[BEEF-vdW] ordered SnZnTe0.75Se1.25 (space group Cmm2, orthorhombic), 25% unlike-species pairs, Cmm2 ordering (remark: doubtful: it includes the strain energy of another functional's geometry): E_rel (reference: Cmm2 ordering, 58% unlike pairs) = 7.852 meV per atom